With rev-vdW-DF2, we obtain for a bilayer of GaSe-type Ga2SSe (Se-Ga-Ga-S from the bottom) on H-MoTe2 in AbA AbbA stacking (sites lettered from the bottom, anions in capitals, strained to a common lattice) (remark: not checked against measurements; sensitive to the choice of valence shells) an energy relative to AbA BccB stacking of 74.34 meV per unit cell and a d_int (distance between the layers' facing atomic planes) of 3.979 Å.
Calculations on a parallel bilayer of GaS on H-MoTe2 with its upper layer shifted 5/12 of the cell's long diagonal from AbA AbbA stacking (sites lettered from the bottom, anions in capitals, strained to a common lattice, AbA BccB is at 1/3) with r2SCAN+rVV10 (remark: not checked against measurements) yield an energy relative to AbA BccB stacking of 9.63 meV per unit cell, a d_int (distance between the layers' facing atomic planes) of 3.455 Å and a potential step (top vacuum minus bottom vacuum) of 16.7 mV.